crystal	symmetry	theory	volume at 300 K with vibrations by a learned potential [Å³ per atom]
YOs$_4$P$_{12}$	Im$\bar{3}$	a learned potential, at 300 K with vibrations, on a structure that the potential relaxed and DFT didn't	15.43